Computed values

Compound; Symmetry; Theory; Remark; Energy of mixing from CdHg2ZnTe4 and CdHg2ZnS4 in the Amm2 structure [meV/atom]
CdHg₂ZnTeS₃; No. 38; PBEsol+U; doubtful: it includes the strain energy of another functional's geometry; 10.03